According to DFT-r2SCAN, the O atom (of those within 4 Å) whose 1s level changes most at an O vacancy holding two H (charge 0) in amorphous indium gallium oxide with an atomic In:Ga ratio of 1:1 (remark: such values missed their lab check; a learned potential made the glass; some sites include a lasting rearrangement of the glass) has a mean magnitude of the ¹⁷O quadrupolar coupling constant C_Q over 4 sites of 3.45 MHz, a ¹⁷O NMR quadrupolar coupling magnitude abs(C_Q), lowest of 4 sites of 2.95 MHz, a highest absolute value of C_Q(¹⁷O) across 4 sites of 3.99 MHz and a 1σ variation over 4 sites in the unsigned ¹⁷O NMR quadrupolar coupling C_Q of 0.56 MHz. According to HSE06 on r²SCAN geometries, the O atom (of those within 4 Å) whose 1s level changes most at an O vacancy holding one H (charge +1) in In-Ga-Zn oxide (amorphous, 2:3:1 metal atomic ratio) (remark: such values missed their lab check; a learned potential made the glass; some sites include a lasting rearrangement of the glass) has a mean magnitude of the ¹⁷O quadrupolar coupling constant C_Q over 6 sites of 5.56 MHz, a ¹⁷O NMR quadrupolar coupling magnitude abs(C_Q), lowest of 6 sites of 4.97 MHz, a highest absolute value of C_Q(¹⁷O) across 6 sites of 6.02 MHz and a 1σ variation over 6 sites in the unsigned ¹⁷O NMR quadrupolar coupling C_Q of 0.36 MHz. At the HSE06 on r²SCAN geometries level, the O atom (of those within 4 Å) whose 1s level changes most at interstitial H (charge -1) in In-Ga-Zn oxide (amorphous, 1:2:1 metal atomic ratio) (remark: such values missed their lab check; a learned potential made the glass; most sites include a lasting rearrangement of the glass; most sites probably have a lower form) shows a mean magnitude of the ¹⁷O quadrupolar coupling constant C_Q over 15 sites of 3.88 MHz, a ¹⁷O NMR quadrupolar coupling magnitude abs(C_Q), lowest of 15 sites of 2.75 MHz, a highest absolute value of C_Q(¹⁷O) across 15 sites of 5.66 MHz and a 1σ variation over 15 sites in the unsigned ¹⁷O NMR quadrupolar coupling C_Q of 0.90 MHz. At the HSE06 on r²SCAN geometries level, the O atom (of those within 4 Å) whose 1s level changes most at interstitial H (charge -1) in amorphous In-Zn oxide (In:Zn = 1:3) (remark: such values missed their lab check; a learned potential made the glass; some sites include a lasting rearrangement of the glass; most sites probably have a lower form) shows a mean magnitude of the ¹⁷O quadrupolar coupling constant C_Q over 16 sites of 2.66 MHz, a ¹⁷O NMR quadrupolar coupling magnitude abs(C_Q), lowest of 16 sites of 0.80 MHz, a highest absolute value of C_Q(¹⁷O) across 16 sites of 5.02 MHz, a 1σ variation over 16 sites in the unsigned ¹⁷O NMR quadrupolar coupling C_Q of 1.24 MHz, an average magnitude of C_Q = e²qQ/h for ¹⁷O over the 5 sites with a bonding environment of 2 In and 2 Zn of 2.07 MHz and an average magnitude of C_Q = e²qQ/h for ¹⁷O over the 8 sites with a bonding environment of 1 In and 3 Zn of 2.59 MHz. At the DFT-r2SCAN level, a hydroxyl's O at interstitial H (charge +1) in amorphous InGaZnO4 (remark: such values missed their lab check; a learned potential made the glass; some sites aren't minima in HSE06; some sites include a lasting rearrangement of the glass) shows an average magnitude of C_Q = e²qQ/h for ¹⁷O over the 11 sites with a bonding environment of 1 In and 2 Zn of 5.10 MHz. According to LAK on r²SCAN geometries, the O atom (of those within 4 Å) whose 1s level changes most at interstitial H (charge -1) in amorphous gallium zinc oxide with an atomic Ga:Zn ratio of 1:5 (remark: such values missed their lab check; a learned potential made the glass; some sites include a lasting rearrangement of the glass; most sites probably have a lower form) has a mean magnitude of the ¹⁷O quadrupolar coupling constant C_Q over 8 sites of 2.98 MHz, a ¹⁷O NMR quadrupolar coupling magnitude abs(C_Q), lowest of 8 sites of 1.40 MHz, a highest absolute value of C_Q(¹⁷O) across 8 sites of 4.75 MHz and a 1σ variation over 8 sites in the unsigned ¹⁷O NMR quadrupolar coupling C_Q of 1.17 MHz. At the DFT-r2SCAN level, the O atom (of those within 4 Å) whose 1s level changes most at an O vacancy holding one H (charge +1) in amorphous gallium zinc oxide with an atomic Ga:Zn ratio of 5:1 (remark: such values missed their lab check; a learned potential made the glass; some sites include a lasting rearrangement of the glass) shows a mean magnitude of the ¹⁷O quadrupolar coupling constant C_Q over 6 sites of 5.00 MHz, a ¹⁷O NMR quadrupolar coupling magnitude abs(C_Q), lowest of 6 sites of 3.85 MHz, a highest absolute value of C_Q(¹⁷O) across 6 sites of 5.94 MHz and a 1σ variation over 6 sites in the unsigned ¹⁷O NMR quadrupolar coupling C_Q of 0.69 MHz. At the DFT-r2SCAN level, a hydroxyl's O at an O vacancy holding two H (charge +2) in In-Ga-Zn oxide (amorphous, 1:1:4 metal atomic ratio) (remark: such values missed their lab check; a learned potential made the glass) shows a mean magnitude of the ¹⁷O quadrupolar coupling constant C_Q over 4 sites of 5.62 MHz, a ¹⁷O NMR quadrupolar coupling magnitude abs(C_Q), lowest of 4 sites of 5.43 MHz, a highest absolute value of C_Q(¹⁷O) across 4 sites of 5.85 MHz and a 1σ variation over 4 sites in the unsigned ¹⁷O NMR quadrupolar coupling C_Q of 0.19 MHz. At the HSE06 on r²SCAN geometries level, a hydroxyl's O at interstitial H (charge +1) in In-Ga-Zn oxide (amorphous, 2:1:2 metal atomic ratio) (remark: such values missed their lab check; a learned potential made the glass; some sites aren't minima in HSE06; some sites include a lasting rearrangement of the glass) shows a mean magnitude of the ¹⁷O quadrupolar coupling constant C_Q over 14 sites of 5.01 MHz, a ¹⁷O NMR quadrupolar coupling magnitude abs(C_Q), lowest of 14 sites of 3.62 MHz, a highest absolute value of C_Q(¹⁷O) across 14 sites of 6.61 MHz, a 1σ variation over 14 sites in the unsigned ¹⁷O NMR quadrupolar coupling C_Q of 0.78 MHz, an average magnitude of C_Q = e²qQ/h for ¹⁷O over the 3 sites with a bonding environment of 2 In and 1 Zn of 4.45 MHz and an average magnitude of C_Q = e²qQ/h for ¹⁷O over the 3 sites with a bonding environment of 1 In and 1 Zn of 5.16 MHz. At the DFT-r2SCAN level, the O atom (of those within 4 Å) whose 1s level changes most at an O vacancy holding one H (charge +1) in amorphous indium zinc oxide with an atomic In:Zn ratio of 1:1 (remark: such values missed their lab check; a learned potential made the glass; some sites include a lasting rearrangement of the glass) shows a mean magnitude of the ¹⁷O quadrupolar coupling constant C_Q over 12 sites of 3.25 MHz, a ¹⁷O NMR quadrupolar coupling magnitude abs(C_Q), lowest of 12 sites of 1.75 MHz, a highest absolute value of C_Q(¹⁷O) across 12 sites of 5.33 MHz, a 1σ variation over 12 sites in the unsigned ¹⁷O NMR quadrupolar coupling C_Q of 1.07 MHz, an average magnitude of C_Q = e²qQ/h for ¹⁷O over the 4 sites with a bonding environment of 2 In and 2 Zn of 3.03 MHz and an average magnitude of C_Q = e²qQ/h for ¹⁷O over the 4 sites with a bonding environment of 3 In and 1 Zn of 2.86 MHz. At the LAK on r²SCAN geometries level, the O atom (of those within 4 Å) whose 1s level changes most at an O vacancy (charge 0) in amorphous indium gallium oxide with an atomic In:Ga ratio of 3:1 (remark: such values missed their lab check; a learned potential made the glass; some sites may ionize in a larger cell; some sites aren't minima in HSE06; some sites include a lasting rearrangement of the glass) shows a mean magnitude of the ¹⁷O quadrupolar coupling constant C_Q over 14 sites of 4.10 MHz, a ¹⁷O NMR quadrupolar coupling magnitude abs(C_Q), lowest of 14 sites of 1.41 MHz, a highest absolute value of C_Q(¹⁷O) across 14 sites of 6.42 MHz, a 1σ variation over 14 sites in the unsigned ¹⁷O NMR quadrupolar coupling C_Q of 1.46 MHz, an average magnitude of C_Q = e²qQ/h for ¹⁷O over the 5 sites with a bonding environment of 2 In and 1 Ga of 4.81 MHz and a size of the quadrupole coupling C_Q of ¹⁷O (mean over the 4 sites where it's bonded to 3 In) of 4.28 MHz. According to DFT-r2SCAN, the O atom (of those within 4 Å) whose 1s level changes most at an O vacancy holding one H (charge -1; with two electrons trapped on metals) in In-Ga-Zn oxide (amorphous, 2:1:1 metal atomic ratio) (remark: such values missed their lab check; a learned potential made the glass; most sites may ionize in a larger cell; some sites aren't minima in HSE06; some sites include a lasting rearrangement of the glass; most sites are probably less stable than at charge +1) has a mean magnitude of the ¹⁷O quadrupolar coupling constant C_Q over 17 sites of 4.13 MHz, a ¹⁷O NMR quadrupolar coupling magnitude abs(C_Q), lowest of 17 sites of 1.59 MHz, a highest absolute value of C_Q(¹⁷O) across 17 sites of 6.13 MHz, a 1σ variation over 17 sites in the unsigned ¹⁷O NMR quadrupolar coupling C_Q of 1.38 MHz, an average magnitude of C_Q = e²qQ/h for ¹⁷O over the 4 sites with a bonding environment of 2 In and 1 Ga of 5.07 MHz and a size of the quadrupole coupling C_Q of ¹⁷O (mean over the 3 sites where it's bonded to 3 In) of 5.25 MHz. At the DFT-r2SCAN level, the O atom (of those within 4 Å) whose 1s level changes most at an O vacancy (charge +2) in In-Ga-Zn oxide (amorphous, 3:1:2 metal atomic ratio) (remark: such values missed their lab check; a learned potential made the glass; some sites include a lasting rearrangement of the glass) shows a mean magnitude of the ¹⁷O quadrupolar coupling constant C_Q over 21 sites of 3.72 MHz, a ¹⁷O NMR quadrupolar coupling magnitude abs(C_Q), lowest of 21 sites of 1.97 MHz, a highest absolute value of C_Q(¹⁷O) across 21 sites of 6.18 MHz, a 1σ variation over 21 sites in the unsigned ¹⁷O NMR quadrupolar coupling C_Q of 1.27 MHz, a size of the quadrupole coupling C_Q of ¹⁷O (mean over the 3 sites where it's bonded to 2 In, 1 Ga and 1 Zn) of 3.18 MHz and an average magnitude of C_Q = e²qQ/h for ¹⁷O over the 3 sites with a bonding environment of 2 In and 2 Zn of 2.71 MHz. At the LAK on r²SCAN geometries level, a hydroxyl's O at an O vacancy holding two H (charge +2) in In-Ga-Zn oxide (amorphous, 5:1:6 metal atomic ratio) (remark: such values missed their lab check; a learned potential made the glass; some sites include a lasting rearrangement of the glass) shows a mean magnitude of the ¹⁷O quadrupolar coupling constant C_Q over 4 sites of 3.75 MHz, a ¹⁷O NMR quadrupolar coupling magnitude abs(C_Q), lowest of 4 sites of 3.04 MHz, a highest absolute value of C_Q(¹⁷O) across 4 sites of 4.12 MHz and a 1σ variation over 4 sites in the unsigned ¹⁷O NMR quadrupolar coupling C_Q of 0.51 MHz. According to LAK on r²SCAN geometries, a hydroxyl's O at interstitial H (charge +1) in amorphous In-Ga-Zn oxide (In:Ga:Zn = 10:1:1) (remark: such values missed their lab check; a learned potential made the glass; some sites aren't minima in HSE06; some sites include a lasting rearrangement of the glass) has a mean magnitude of the ¹⁷O quadrupolar coupling constant C_Q over 15 sites of 5.52 MHz, a ¹⁷O NMR quadrupolar coupling magnitude abs(C_Q), lowest of 15 sites of 3.99 MHz, a highest absolute value of C_Q(¹⁷O) across 15 sites of 6.99 MHz, a 1σ variation over 15 sites in the unsigned ¹⁷O NMR quadrupolar coupling C_Q of 1.01 MHz, a size of the quadrupole coupling C_Q of ¹⁷O (mean over the 4 sites where it's bonded to 2 In) of 5.97 MHz and an average magnitude of C_Q = e²qQ/h for ¹⁷O over the 4 sites with a bonding environment of 2 In and 1 Zn of 5.12 MHz. According to LAK on r²SCAN geometries, a hydroxyl's O at an O vacancy holding two H (charge +2) in In-Ga-Zn oxide (amorphous, 1:3:6 metal atomic ratio) (remark: such values missed their lab check; a learned potential made the glass; some sites aren't minima in HSE06; some sites include a lasting rearrangement of the glass) has a mean magnitude of the ¹⁷O quadrupolar coupling constant C_Q over 4 sites of 6.13 MHz, a ¹⁷O NMR quadrupolar coupling magnitude abs(C_Q), lowest of 4 sites of 4.61 MHz, a highest absolute value of C_Q(¹⁷O) across 4 sites of 7.19 MHz and a 1σ variation over 4 sites in the unsigned ¹⁷O NMR quadrupolar coupling C_Q of 1.15 MHz.